Computed values

| Compound | Space group | Functional | Density-of-states mass of the electrons in HSE06 [mₑ] |
|---|---|---|---|
| SrC2 | P42/mmc | HSE06 with spin-orbit coupling where it matters, at 300 K | 0.48 |